We ran r2SCAN+D3(BJ) on monoclinic As3PTe6 in Cm, No. 8 and found that its shear modulus (VRH average) is 20.27 GPa, its VRH Young's modulus is 49.20 GPa, its highest Γ-point phonon frequency of the simulation cell is 256.6 cm⁻¹, its enthalpy of mixing ΔH_mix from the R-3m end members As2Te3 and P2Te3 is 0.172 meV per atom and its Poisson's ratio (Voigt–Reuss–Hill average) is 0.214.
When Pt4NiPd5Cu2 in I4/mmm is calculated with EAM (force field), the shear modulus (VRH average) is 60.82 GPa, the VRH Young's modulus is 165.5 GPa, the highest Γ-point phonon frequency of the simulation cell is 224.0 cm⁻¹, the enthalpy of mixing ΔH_mix from the P4/mmm end members Pt2Pd3Cu and Pt2Ni3Cu is -7.611 meV per atom, the Poisson's ratio (Voigt–Reuss–Hill average) is 0.360 and the vL (polycrystal) is 4.335 km/s.
When orthorhombic Cs3RbBr4F4 in Amm2, No. 38 is calculated with PET-MAD-S 1.6 (machine-learned potential), the shear modulus (VRH average) is 8.04 GPa, the VRH Young's modulus is 21.35 GPa, the highest Γ-point phonon frequency of the simulation cell is 291.2 cm⁻¹, the enthalpy of mixing ΔH_mix from the I4/mmm end members RbBrF and CsBrF is 6.400 meV per atom, the Poisson's ratio (Voigt–Reuss–Hill average) is 0.328 and the vL (polycrystal) is 2.785 km/s.
When orthorhombic CsRbPdH2 in Cmcm, No. 63 is calculated with HSE06, the shear modulus (VRH average) is 6.05 GPa, the VRH Young's modulus is 15.85 GPa, the enthalpy of mixing ΔH_mix from the I4/mmm end members Cs2PdH2 and Rb2PdH2 is 5.325 meV per atom, the Poisson's ratio (Voigt–Reuss–Hill average) is 0.309, the vL (polycrystal) is 2.293 km/s and the aggregate shear-wave velocity VS is 1.206 km/s.
We ran MACE-MPA-0 (machine-learned potential) on hexagonal Nb2Ni3Al in P6_3/mmc, No. 194 and found that its shear modulus (VRH average) is 74.24 GPa, its VRH Young's modulus is 195.1 GPa, its elastic stiffness constant C11 is 289.7 GPa, its elastic stiffness constant C12 is 101.0 GPa, its elastic stiffness constant C13 is 130.0 GPa and its elastic stiffness constant C33 is 271.6 GPa.
We ran PBEsol on tetragonal Cs2Ca2PAs in P4mm, No. 99 and found that its shear modulus (VRH average) is 12.06 GPa, its VRH Young's modulus is 30.77 GPa, its elastic stiffness constant C11 is 47.76 GPa and its elastic stiffness constant C12 is 7.72 GPa.
We ran PET-OMAD-S+D3(BJ) (machine-learned potential) on trigonal Mg2SeI2 in P-3m1, No. 164 and found that its shear modulus (VRH average) is 23.64 GPa, its VRH Young's modulus is 58.06 GPa and its Poisson's ratio (Voigt–Reuss–Hill average) is 0.228.
When tetragonal ordered Ba0.8Ca0.2F2 in I4/m, No. 87 is calculated with PBEsol, the shear modulus (VRH average) is 26.24 GPa, the VRH Young's modulus is 69.37 GPa, the elastic stiffness constant C11 is 102.4 GPa, the elastic stiffness constant C12 is 45.26 GPa and the elastic stiffness constant C13 is 46.23 GPa.